Simulation summary

compound	symmetry	case	theory	result	experimental value
KCaClBr2	Cmcm	-	HSE06	a 4.285 angstrom; b lattice parameter 14.28 angstrom; c 10.27 angstrom; density ρ 2.902 g cm⁻³; average nearest-neighbor distance 2.903 angstrom; minimum interatomic distance 2.746 angstrom	-
Na₃Ca₂TaO₆	Fddd, no. 70	O-site S (site 1 of 2), 1 in 12	HSE06	a 6.835 angstrom; b lattice parameter 9.574 angstrom; c 20.01 angstrom; average nearest-neighbor distance at the doped site 2.530 angstrom; lattice volume change on a per-atom basis 6.647 %	-
CaRuCoSi2	I-4m2	Ni substituting for Co, 1 in 5	r2SCAN	a 4.017 angstrom; c 9.860 angstrom; average distance from the dopant site to its 4 nearest neighbors 2.362 angstrom; lattice volume change on a per-atom basis 0.031 %	-
TaW₃S₇Te	P3m1, no. 156	S-site I (site 4 of 7), 1 in 28	r2SCAN+D3(BJ)	a 3.258 angstrom; c 25.36 angstrom; average distance from the dopant site to its 3 nearest neighbors 2.792 angstrom; lattice volume change on a per-atom basis 1.507 %	-
Na₄AgI₅	R3̄m, no. 166	-	r2SCAN	a 4.519 angstrom; c 55.31 angstrom	-
ordered Ga₀.₅Al₀.₅N	Cm, no. 8	Ga-site Si (site 1 of 2), 12.5% Si	r2SCAN	a 11.53 angstrom; b lattice parameter 3.152 angstrom; c 5.427 angstrom; average distance from the dopant site to its 4 nearest neighbors 1.783 angstrom; lattice volume change on a per-atom basis -0.164 %	-
ScOCl	-	2D sheet	HSE06	a 3.466 angstrom; b lattice parameter 3.952 angstrom; geometric thickness (center to center of the outermost atoms) 5.498 angstrom	-
AgGa₆	P4/mmm, no. 123	-	r2SCAN	a 3.978 angstrom; c 8.071 angstrom	-
ZnSnPSb	Cc, no. 9	-	r2SCAN	a 8.466 angstrom; b lattice parameter 8.469 angstrom; c 7.298 angstrom; lattice parameter β (conventional cell) 125.3 degrees	-
LaYCu2O2Te2	P4mm	-	r2SCAN	a 4.079 angstrom; c 9.399 angstrom	-
MgLa₃Pt₂AuIn₂	Amm2, no. 38	In-site Ge, 1 in 8	r2SCAN	a 4.175 angstrom; b lattice parameter 13.44 angstrom; c 7.732 angstrom; average distance from the dopant site to its 12 nearest neighbors 3.217 angstrom; lattice volume change on a per-atom basis -0.845 %	-
hexagonal Gd₂O₂S	-	-	PBEsol	a 3.820 angstrom; c 6.596 angstrom	a = 3.85, c = 6.668 Å (La2O3 type)
Sr2Pd4PAs3	P-4m2	-	r2SCAN	a 4.421 angstrom; c 10.01 angstrom	-
Zr5Ti2N7	R-3m	W substituting for Ti, 25% W	r2SCAN	a 3.188 angstrom; c 54.22 angstrom; average distance from the dopant site to its 6 nearest neighbors 2.189 angstrom; lattice volume change on a per-atom basis 0.204 %	-
Ba₂Sn₂Sb₃	P1̄, no. 2	-	PBEsol	a 5.140 angstrom; b lattice parameter 8.607 angstrom; c 11.62 angstrom	-
AuAg2	Immm	-	r2SCAN	a 2.899 angstrom; b lattice parameter 4.119 angstrom; c 8.711 angstrom; density ρ 13.18 g cm⁻³; average nearest-neighbor distance 2.899 angstrom; minimum interatomic distance 2.899 angstrom	-